DFT results

formula, symmetry, system, method, remark, result
dimerized Si(100)-(2×1) slab with one Si–NH2 and one Si–H bond per dimer (all Si–NH2 on the same side of the row), -, "band of the wag of NH2 bonded to Si (mixed with the Si-N stretch of NH2 bonded to Si; 2 modes per cell) at the reacting site after the step N-H* + HfCl4 → N-HfCl3* + HCl, in-plane cell area of 1.2 nm²", PBEsol, not checked against measurements; the product may have lower forms, I_IR per cell (E ⊥ surface) 40 km/mol
C2H2_ad → CHC_ad + H_ad on Al-terminated γ-TiAl (110), -, -, rev-vdW-DF2, -, "breaking C-H bond distance at the TS 1.61 Å; rigid-slab imaginary frequency at the first-order saddle point, given as a positive number 808 cm⁻¹; transition-state net Bader charge of the adsorbate -2.81 e; zero-point energy correction to the forward activation energy -0.14 eV"
CoO⁺ + Br + 2e⁻ channel in electron ionization of gaseous CoOBr, -, -, CCSD(T)//ωB97X-D3(BJ), not checked against measurements, 0 K thermochemical limit for the reaction 12.13 eV
interstitial O in the Al(111) subsurface, -, "O areal density 2.0 nm⁻², energetically preferred site in the top 2.15 Å of the solid", rev-vdW-DF2, -, "O local vibrational mode (LVM) frequency, lowest of three, host frozen 401 cm⁻¹; middle of the three vibrational frequencies of O (host atoms fixed) 408 cm⁻¹; highest of the three vibrational frequencies of O (host atoms fixed) 423 cm⁻¹"
α-PbO2-structured TiO2 with 1 Be_Ti and 1 W_Ti substitutions in 8 formula units, -, "lowest-energy config. found, stress σ = 0", HSE06 on r2SCAN+rVV10 geometries, the same calculation in r2SCAN+rVV10 missed its lab check; the rutile cell is partly reconstructed; the α-PbO2-type cell is partly reconstructed; these methods wrongly put other TiO2 phases below rutile; the α-PbO2-type cell's phonons weren't tested, energy relative to rutile 2.7 meV per formula unit
amorphous MoO3 with 4.1 OH per nm² (a model of molybdenum's native oxide), -, "reaction butanal → butanal* (bound by its C and its O), 1.46 nm² cell", r2SCAN+rVV10, one patch of a glass that a learned potential made, interatomic distance across the newly formed C–O bond in the relaxed product 1.45 Å; interatomic distance across the newly formed O–Mo bond in the relaxed product 1.90 Å
a-Al2O3 with a surface OH coverage of 7.2 per nm², -, "bis(ethylbenzene)molybdenum adsorbed on a full inhibitor layer of aniline (bound by aniline + OH* → C6H6N* + H2O; 4.5 per nm²), A = 1.11 nm² per cell", transition-state theory on r2SCAN+rVV10, not checked against measurements; crowded by its periodic images; one patch of a glass that a learned potential made; the slab has a lower form; with estimated vibrations, "Arrhenius activation energy E_a,des for desorption of the intact molecule, T = 250 °C 0.65 eV; log10(ν_des / s⁻¹) for desorption of the intact molecule at 250 °C 18.4; log10 of the rate coefficient for molecular desorption in s⁻¹ at 150 °C 10.7; log10 of the rate coefficient for molecular desorption in s⁻¹ at 250 °C 12.2"
product complex for the gas-phase protonolysis reaction WOF4 + HCl → WOClF3 + HF, -, spin multiplicity 1, ωB97M-V//ωB97X-D3(BJ), not checked against measurements, 298 K enthalpy referenced to the isolated reactants -7.2 kJ mol⁻¹
hydroxylated (-111)-oriented monoclinic HfO2 surface with 2.3 × 10¹⁴ terminal and 2.3 × 10¹⁴ bridging OH per cm², -, "band of the Hf-O stretch of OH bonded to Hf (mixed with the torsion of OH bonded to Hf; one mode per cell) at the reacting site before the step O-H* + SiMe3Cl → O-SiMe3* + HCl, in-plane cell area of 1.3 nm²", rev-vdW-DF2, -, mean length of the bonds involved in the stretch 2.050 Å
gas-phase dissociative ionization e⁻ + AlH2Me → AlHMe⁺ + H + 2 e⁻, -, -, B2GP-PLYP-D3(BJ)//ωB97X-D3(BJ), not checked against measurements, 0 K thermochemical limit for the reaction 10.08 eV
"RuO4/Rh(111), clean surface", -, "intact molecule, surface coverage 1.01 nm^-2", r2SCAN+rVV10, "this method missed its lab check; partly dissociated, with a bond stretched by over 18%; at best metastable, as a reacted form is lower in r2SCAN+rVV10", adsorbate binding energy E_b (more negative = stronger binding) -3.56 eV
CH2OH on F-precovered Ir(111) (3.9 F/nm²), -, in-plane cell area 1.03 nm², RPBE//rev-vdW-DF2, the same calculation in rev-vdW-DF2 missed its lab check on clean surfaces, "formation energy referenced to gas-phase CH4, H2O and H2 1.12 eV; adsorption energy difference from the bare surface (positive if weaker) -0.49 eV"
O_i near the SiO2/Si3N4 interface, -, "on the a-Si3N4 side, 3.2 Å from interface 1, bonds to Si: 2 at charge 0, 2 at charge -2", HSE06, one site in one model, "M_tot (spin) for charge state -2 0.00 μ_B; shortest bond distance from the O atom, to a neighbouring Si, charge state -2 1.598 Å; intrinsic atomic orbital charge, O atom, q = -2 -0.91 e"
K adsorbed on free-standing single-layer GaS, -, -, rev-vdW-DF2, -, charge state with the lowest formation energy at midgap E_F 1 e
amorphous InGaZnO4, -, "Ga atom (with a share of the trapped electrons; neighbours O at 1.94, 2.00, 2.01 and 2.25 Å; nearest metal Ga at 3.10 Å; 1.8 Å from the defect) at an O vacancy (charge 0; the missing O was bonded to 1 In, 1 Ga and 1 Zn; nearest metals Ga at 1.8 Å, In at 2.1 Å, Zn at 2.4 Å, Ga at 2.8 Å and Ga at 3.2 Å)", r2SCAN, such values missed their lab check; a learned potential made the glass; it may ionize in a larger cell, ⁷¹Ga NMR quadrupolar coupling parameter C_Q -15.0 MHz; asymmetry parameter η of the electric field gradient tensor 0.30
"aqueous Ti-O scission with H2O2 as the etching species (no O-O cleavage, Ti(OH)3-OTi(OH)3 cluster for TiO2)", -, "3 additional explicit water molecules, 1 M etchant, pathway in which the metal first binds the incoming group", r2SCAN-D4/SMD//B3LYP-D4, "this method missed its lab check; the change with temperature is unreliable; the metal has fewer neighbors than in many solids, so may react far more easily than its film; the metal may hold too few waters; ωB97M-V's barriers on metals are below measured ones; forms with a further bridge, which can be much lower, were left out", "log10 k (Eyring, per bond, k in s⁻¹, 80 °C, 1 M etchant) 5.5"
NiAl, Pm-3m, "step running parallel to [011] on Al-terminated (100) terraces, unreconstructed, one layer high, from the vicinal (6 -1 1) surface with terraces 12.2 Å wide, third lowest-energy edge termination in PBEsol at midway chemical potentials, whose least coordinated atom is Al with 4 neighbours, with 1 more Al atom per period than the crystal and its terraces would have, for the Al atom with 13 neighbours within 2.98 Å", PBEsol, -, outward relaxation perpendicular to the vicinal surface relative to the bulk-terminated position -0.05 Å; mean bond-length relaxation (d − d_bulk)/d_bulk -0.4 %
gas-phase reaction Ba(iPr-fmd)2 → Ba(iPr-fmd) + iPr-fmd, -, "iPr-fmd: N,N'-diisopropylformamidinato", PBE0-D3(BJ), not checked against measurements, "bond dissociation enthalpy (BDE) at 298 K 392.0 kJ mol⁻¹; entropy of reaction, ΔS_rxn (T = 298 K, P = 1 bar) 210 J/(mol K)"
tetragonal (P42/nmc) ZrO2 with Ge on 6.25% of the cation sites, -, "clamped to the polar phase's (001) plane at +1% biaxial strain, in its own lowest orientation, one quasi-random Zr30Ge2O64 cell", PBEsol, "the same calculation in r2SCAN+rVV10 missed its lab check; the tetragonal cell is distorted, and is tetragonal only on average", "mean static k value at fixed strain 32.0; static κ normal to the film at fixed strain, in-plane fourfold axis 38.6; smallest principal static relative permittivity, strain-clamped 19.8; intermediate principal value of the clamped static dielectric tensor 35.5; largest principal static dielectric constant at fixed strain 40.7"
isolated system of one neutral carbon atom and one neutral zirconium atom, -, "lowest-lying state found, classical elastic scattering, repulsive part of the interaction, vs. relative kinetic energy", scalar-relativistic MP2, "not checked against measurements; less sure, as one determinant describes the pair poorly", σ_m at 100 eV 2.46 Å²; σ_m at 300 eV 1.45 Å²; σ_m at 1000 eV 0.668 Å²; σ_m at 3000 eV 0.289 Å²
amorphous In-Ga-Zn oxide (In:Ga:Zn = 5:1:3), -, "O atom (bonded to 3 In and 1 Zn; 3.53 Å from the defect) at an O vacancy (charge +2; the missing O was bonded to 3 In and 1 Zn; nearest metals Zn at 2.1 Å, In at 2.5 Å, In at 2.8 Å, In at 2.9 Å and Zn at 3.2 Å)", LAK on r2SCAN geometries, such values missed their lab check; a learned potential made the glass; includes a lasting rearrangement of the glass, ¹⁷O quadrupolar coupling constant C_Q -2.90 MHz
the gas-phase dissociative electron attachment e⁻ + Al(GeH3)Cl2 → AlCl2⁻ + GeH3, -, -, B2GP-PLYP-D3(BJ)//ωB97X-D3(BJ), not checked against measurements, 0 K thermochemical limit for the reaction 0.72 eV
a-In–Ga–Zn–O with cation ratio In:Ga:Zn = 3:1:2, -, "O atom (bonded to 3 In and 1 Ga at 1.90 to 2.38 Å), pristine, quenched model 2", HSE06 on r2SCAN geometries, "such values missed their lab check; a learned potential made the glass; the sign means little, as η is near 1", ¹⁷O quadrupolar coupling constant C_Q -3.40 MHz
adsorbate-free AlN(10-10), -, "ordered monolayer of the thiol C18H38S (R-SH → RS* + H*, R = octadecyl, H* on a surface anion), molecular coverage 3.24 nm⁻², 1 per periodic cell", rev-vdW-DF2, not checked against measurements, reaction energy per molecule relative to the uncoated surface and gas-phase molecules (negative = favorable) -4.43 eV; energy change per unit area on reaction of the gas with the uncoated surface (negative if energy is released) -14.3 eV/nm²